{"formula": "Fe3GaAl2", "sg": "P4/mmm", "xc": "r²SCAN", "remark": "doubtful: it relaxed to a cell whose proportions differ from the given one's by over 8%", "volume per atom [Å³ per atom]": 12.6}
{"formula": "GeCPb6", "sg": "Cmm2", "xc": "PET-MAD-S 1.6 (machine-learned potential)", "volume per atom [Å³ per atom]": 35.4}
{"formula": "SnSi2", "sg": "Pmna", "case": "+1% uniaxial strain along [010]", "xc": "GGA-PBEsol", "volume per atom [Å³ per atom]": 24.0}
{"formula": "TaMnCoAl", "sg": "F-43m", "case": "+1.6% isotropic strain within the (110) plane", "xc": "PET-OMat-S+D3(BJ) (machine-learned potential)", "volume per atom [Å³ per atom]": 13.0}
{"formula": "LuOH", "sg": "R-3m", "xc": "GGA-PBEsol", "volume per atom [Å³ per atom]": 11.5}
{"formula": "Ag8CuBi3", "sg": "P3m1", "xc": "SevenNet-0 (machine-learned potential)", "volume per atom [Å³ per atom]": 21.9}
{"formula": "HfTiGe2O8", "sg": "C2/m", "xc": "GGA-PBEsol", "volume per atom [Å³ per atom]": 10.4}
{"formula": "InGa5N3As3", "sg": "Pmm2", "xc": "r²SCAN", "volume per atom [Å³ per atom]": 17.2}
{"formula": "SrHfGe2O6", "sg": "F-43m", "xc": "r²SCAN", "volume per atom [Å³ per atom]": 12.1}
{"formula": "L12 Ni3In", "case": "ferromagnetic", "xc": "r²SCAN", "volume per atom [Å³ per atom]": 12.7}
{"formula": "TiCuSi", "sg": "P63/mmc", "xc": "HSE", "volume per atom [Å³ per atom]": 13.6}
{"formula": "MgAg2ZrSe4", "sg": "I-4", "case": "+3.6% isotropic strain within the (001) plane", "xc": "HSE", "volume per atom [Å³ per atom]": 28.1}
{"formula": "BaAg2GeSSe3", "sg": "Cm", "xc": "MACE-MPA-0 (machine-learned potential)", "volume per atom [Å³ per atom]": 26.6}
{"formula": "HfZrTiSe6", "sg": "Cm", "case": "-1% strain applied along the [100] axis", "xc": "r2SCAN+D3(BJ)", "volume per atom [Å³ per atom]": 24.0}
{"formula": "Y2AuPd3", "sg": "P4mm", "case": "+0.5% strain applied along the [100] axis", "xc": "PET-OMat-S (machine-learned potential)", "volume per atom [Å³ per atom]": 19.9}
{"formula": "Sr3PbH2", "sg": "Cmcm", "xc": "r²SCAN", "volume per atom [Å³ per atom]": 27.5}
{"formula": "Ti2C", "sg": "P-3m1", "xc": "HSE", "volume per atom [Å³ per atom]": 13.1}
{"formula": "Ba3GeAlSn2", "sg": "Imm2", "case": "-4.5% strain applied along the [100] axis", "xc": "HISS", "volume per atom [Å³ per atom]": 33.9}
{"formula": "Sc2InO", "sg": "R-3m", "case": "at 1.5 GPa", "xc": "r²SCAN", "volume per atom [Å³ per atom]": 16.6}
{"formula": "Ba3PSb", "sg": "Pmmn", "xc": "GGA-PBEsol", "volume per atom [Å³ per atom]": 38.2}
{"formula": "Ni6CuAgAl4", "sg": "I4/mmm", "xc": "BEEF-vdW", "volume per atom [Å³ per atom]": 12.5}
{"formula": "BaLaS2H", "sg": "P4/nmm", "xc": "GGA-PBEsol", "volume per atom [Å³ per atom]": 24.8}
{"formula": "TiPd6Ge6", "sg": "P6/mmm", "xc": "PET-OMat-S (machine-learned potential)", "volume per atom [Å³ per atom]": 16.7}
{"formula": "In3B2As5", "sg": "Imm2", "case": "+1.5% isotropic strain within the (100) plane", "xc": "r²SCAN", "volume per atom [Å³ per atom]": 22.1}